Simulation summary

When one K atom on a substrate-free 1H-TaS₂ single layer with an isolated S vacancy in the upper atomic plane of S (where it lands from above) is calculated with rev-vdW-DF2, the shortest K-S distance is 3.59 Å.